Calculated properties

With MGGAC, we obtain for PbMoF6 [R-3] a density of states within about 0.2 eV of the Fermi level of 0.973 states/eV per atom, a spin polarisation near the Fermi level of 100 % and a largest spin moment on one atom of 1.765 μB.

With DFT-HSE06, we obtain for LaHfNbO6 [P-31c] (+0.5% biaxial strain in the (0001) plane) a computed band gap of 5.39 eV.